At the r2SCAN+rVV10 on rescaled r2SCAN geometries level, Br in an interstitial position in TiSi in Pnma (Br takes a site of Si and pushes that atom out, under 1 bar each of HBr and H2, if no compound forms) (remark: not checked against measurements; the lowest interstitial has a host atom off its site, which may take a high barrier to reach; in the undisturbed crystal it would dissolve less, bind to vacancies more strongly and perhaps move faster; the small cell strains the interstitial, raising its energy) shows a log10 of the solubility in Br atoms per host atom (100 °C) of -99.3, a log10 of the solubility in Br atoms per host atom (400 °C) of -57.4 and a log10 of the solubility in Br atoms per host atom (800 °C) of -37.8. According to LDA, polar orthorhombic (Pca21) ZrO2 with N on 3.12% of the anion sites and Cl on 3.12% of the anion sites (stress-free, Zr32O60N2Cl2 cell, uniform polarization reversal with the polar and spacer layers swapping roles) (remark: the same calculation in r2SCAN+rVV10 missed its lab check; real films switch at far lower fields) has an intrinsic coercive field from the path's steepest slope (forward) of 10.9 MV/cm and an intrinsic coercive field from the path's steepest slope (backward) of 1.0 MV/cm. At the binary-encounter-Bethe (BEB) theory on G0W0 levels//ωB97X-D3(BJ) level, gaseous GaCl2(OPh) (name: dichloro(phenoxo)gallium) (remark: not checked against measurements) shows an electron energy at the peak of the ionization cross section of 75 eV. According to HSE06 on r2SCAN geometries, an In atom (bonded to 5 O and 1 H; to 5 O without the defect; 1.88 Å from the defect) at an O vacancy with one H 2.3 Å away (charge -1; as H on metal; the missing O was bonded to 1 Ga and 3 Zn; the metals nearest to the vacant site are Ga at 1.5 Å, Zn at 1.7 Å, Zn at 1.7 Å, Zn at 2.6 Å and In at 3.4 Å) in amorphous oxide with a metal composition of In:Ga:Zn = 1:3:6 (remark: such values missed their lab check, which had only other elements; a learned potential made the glass; metals trap two of the electrons, and in HSE06 such forms are almost never as stable as charge +1) has a quadrupole coupling C_Q of ¹¹⁵In of -105 MHz. At the r2SCAN ΔSCF on HSE06 geometries level, an N atom (bonded to 3 Si at 1.74 to 1.80 Å; 1.5 Å from the defect's centre; 4.6 Å into the amorphous Si2N2O from the interface) at an N vacancy (charge +1; 4.6 Å into the amorphous Si2N2O from the interface) in a stack of Si₂N₂O/Si(001) interface (remark: atoms' shifts narrowly missed their lab check; one small model of the interface) shows a core-level N 1s binding-energy shift (relative to the mean line inside the amorphous Si2N2O without the defect) of 0.57 eV. According to ωB97M-V//ωB97X-D3(BJ), the ionizing electron–V(NCO)₄ collision producing V(NCO)₃ + NCO⁺ + 2e in the gas phase (remark: not checked against measurements; a structure keeps a stray imaginary mode) has a thermochemical threshold energy at 0 K of 14.72 eV. At the r2SCAN level, the Zn–H complex (Zn_Ga–Hᵢ) in monoclinic Ga₂O₃ (on the Ga site with 4 O neighbours at a mean 1.84 Å, net spin 1 μB at charge +1 and 0 μB at charge 0) (remark: such values missed their lab check) shows an effective phonon energy (charge +1, along the +1/0 configuration coordinate) of 27 meV, a relaxation energy (charge 0, from the geometry of charge +1) of 0.87 eV, a Huang Rhys factor (charge 0, from the geometry of charge +1) of 18, an effective phonon energy (charge 0, along the +1/0 configuration coordinate) of 40 meV and an emission width at 0 K (electron capture at charge +1) of 0.57 eV. At the optB86b-vdW on r2SCAN geometries level, Ge in an interstitial position in RuSi in Pm3̄m (remark: not checked against measurements; it pushes an atom of Si off its site) shows a solution energy (against bulk Ge) of 6.96 eV. At the TASK on r2SCAN geometries level, 3C-SiC (F-43m) with Se on 1.56% of the C sites (7.6×10²⁰ cm⁻³) (periodic array of neutral dopants, at the undoped r2SCAN lattice, no spin-orbit coupling) (remark: the same calculation in HSE06 missed its lab check) shows a calculated change in the band gap (undoped host with as many electrons in jellium) of -0.045 eV, an optical effective mass (undoped host with as many electrons in jellium) of 0.346 m_e and a unscreened plasma energy (undoped host with as many electrons in jellium) of 2.45 eV. According to PBEsol, the band of the C-H stretch of CH2 bonded to C and three Ru (the lower in wavenumber of 2 such; one mode per cell) at the reacting site before the step Et* + H* → C2H6 (earlier: C2H6 dissociates at a bond to H) on bare Ru(0001) (1.0 nm² cell) (remark: not checked against measurements) has an infrared intensity (per cell, field normal to the surface) of 3.0 km/mol. At the r2SCAN+rVV10 level, an O atom (in C4H11O3P; bonded to P, and to Si of the surface) of reacted BuPO3H2 (bonded to the surface, from which Cl came loose) on Si(100)-(2×1) with two Cl atoms per dimer, one at each end (coverage 0.42 per nm²) (remark: other products may be lower) shows a bond length O-P of 1.55 Å, a bond length O-Si (to the surface) of 1.70 Å and a height above the adsorbate-free surface's top heavy atom of -0.2 Å. At the LAK on r2SCAN geometries level, an O atom (bonded to 3 Ga at 1.88 to 1.91 Å) in amorphous Ga-Zn oxide (Ga:Zn = 2:1) (defect-free, quenched sample 8) (remark: such values missed their lab check; a learned potential made the glass) shows a quadrupole coupling C_Q of ¹⁷O of 5.03 MHz. According to binary-encounter-Bethe (BEB) theory on Hartree-Fock orbitals with an ωB97M-V threshold, gaseous InF(NH2) (name: amidofluoroindium) (remark: this method missed its lab check) has a peak total electron-impact ionization cross section of 7.27 Å². According to r2SCAN, GaN in F4̄3m (in tension along [111], other stresses relaxed) has a lowest phonon frequency (over a small supercell's wavevectors without the translations, negative if imaginary, at 12.5% tensile strain) of 3.48 THz. At the RPBE on rescaled r2SCAN geometries level, a freestanding 0.95-nm-diameter nanowire oriented along the [110] direction of ScAl₂ in Fd3̄m (21 atoms per repeat, as Al14Sc7) (remark: this method missed its lab check on elements' work functions) shows a work function of 3.77 eV. According to PBEsol ΔSCF on r2SCAN+rVV10 geometries, a C atom (in C7H6O; bonded to H and 2 C; one of 5 alike) of reacted benzaldehyde (turned into C8H9O (with CH3 from the slab, on Si)) on a-SiO₂ (4.1 Si-CH₃/nm²) (coverage 0.69 per nm²) (remark: not checked against measurements; one small patch, and a learned potential made the glass; other products may be lower) has a core-level C 1s binding-energy shift (relative to C bonded to H and 2 C in gaseous benzaldehyde, a mean over 5 such atoms) of -1.64 eV. According to r2SCAN, a Ga atom (bonded to 4 O; 3.22 Å from the defect) at an O vacancy (charge 0; the missing O was bonded to 3 Ga; nearest metals Ga at 1.3 Å, Ga at 1.4 Å, Ga at 3.0 Å, Ga at 3.2 Å and Ga at 3.5 Å) in amorphous GaZnO_x (Ga/Zn = 5/1) (remark: not checked against measurements; a learned potential made the glass; includes a lasting rearrangement of the glass; with the core hole its sign may differ) has an initial-state Ga 1s binding-energy shift (relative to its element's mean in the defect-free film) of 0.19 eV and an initial-state Ga 1s binding-energy shift (relative to the same atom without the defect) of 0.48 eV. At the r2SCAN level, the 11 O atoms (those within 4 Å of the defect) at an O vacancy (charge 0; the missing O was bonded to 2 In and 2 Zn; nearest metals In at 1.2 Å, Zn at 2.0 Å, In at 2.5 Å, Zn at 2.7 Å and Zn at 3.6 Å) in amorphous InZnO_x (In/Zn = 1/5) (remark: not checked against measurements; a learned potential made the glass) shows a mean initial-state O 1s binding-energy shift (relative to the same atoms without the defect) of 0.00 eV. At the optB88-vdW//rev-vdW-DF2 level, adsorbed oxygen atoms on the Al/Cu-terminated η2-CuAl(001) surface, indexed with b < c < a (1.23 nm² cell) (remark: not checked against measurements; the surface itself rearranges; lies above a mixture of thinner and denser layers in rev-vdW-DF2) shows a mean formation energy per adsorbate (4.1 per nm², against O2(g)) of -4.05 eV. According to RPBE on rescaled r2SCAN geometries, an unsupported (101) film with a thickness of 1.12 nm, made of Mo₂N in I4₁/amd (18 atomic layers, both faces Mo-terminated and cut 0.94 Å above the next Mo/N layer, 300 K, current along [1-1-1]) (remark: not checked against measurements) has a ballistic conductance per width of 5.56 G₀/nm, a ballistic conductance per cross-sectional area of 0.380 ×10¹⁵ S/m², a ratio to the bulk's ballistic conductance per area of 0.425 and a ratio to the bulk's conductivity (at the same constant relaxation time) of 0.193. According to r2SCAN, substitutional Sn on the Y site in cubic Y₂O₃ (on the Y site with 6 O neighbours at a mean 2.28 Å, net spin 0 μB at charge +1 and 1 μB at charge 0) (remark: one charge is never the lowest (negative U); such values missed their lab check) has a relaxation energy (charge +1, from the geometry of charge 0) of 1.41 eV, a Huang Rhys factor (charge +1, from the geometry of charge 0) of 24, an effective phonon energy (charge +1, along the +1/0 configuration coordinate) of 55 meV and an effective phonon energy (charge 0, along the +1/0 configuration coordinate) of 41 meV. According to HSE06, an O vacancy near the interface of HfO₂/SiO₂ on the Si(001) substrate (0.4 Å into the amorphous SiO2 from interface 3, the second interface of SiO2 with HfO2, at a site bonded to 2 Hf + 1 Si) (remark: one site in one model; one charge is only metastable; not converged with the cell's size; this method missed its lab check) has a transition level above valence band of Si (+2/0) of -0.23 eV, a transition level below conduction band of Si (+2/0) of 1.35 eV, a transition level above valence band of amorphous HfO2 (+2/0) of 2.99 eV, a transition level below conduction band of amorphous HfO2 (+2/0) of 2.56 eV, a transition level above valence band of amorphous SiO2 (+2/0) of 3.62 eV and a transition level below conduction band of amorphous SiO2 (+2/0) of 3.85 eV. According to PBEsol ΔSCF on r2SCAN+rVV10 geometries, a C atom (bonded to 3 H and S) of intact adsorbed MeSO3H on bare Co(0001) (coverage 1.19 per nm²) (remark: not checked against measurements; at best metastable, as a reacted form is lower) has a core-level C 1s binding-energy shift (relative to C bonded to 3 H and S in gaseous MeSO3H, after adding the adsorbate-free surface's work function) of -1.52 eV. According to r2SCAN ΔSCF on r2SCAN+rVV10 geometries, an O atom (bonded to C, and to Hf of the surface) of intact adsorbed CO2 on F-terminated amorphous HfO₂ (6.7 F nm⁻²) (coverage 0.84 per nm²) (remark: not checked against measurements; one small patch, and a learned potential made the glass; the surface is metastable, as it has a lower form; a bond of the surface opens) has a core-level O 1s binding-energy shift (relative to O bonded to C in gaseous CO2) of -0.09 eV, an initial-state part of the O 1s shift (relative to O bonded to C in gaseous CO2) of 1.43 eV and a final-state (screening) part of the O 1s shift (relative to O bonded to C in gaseous CO2) of -1.52 eV.